First-principles data

Ba2NiGe(11-20) surface (R3m), 6.4 Å slab
functional: DFT-r2SCAN
work function: 2.42 eV

Ru2RhCoAl4(11-20) surface (R3m), 10.4 Å slab
functional: r2SCAN-L
remark: doubtful: it includes the strain energy of another functional's geometry
surface energy γ: 2.24 J m⁻²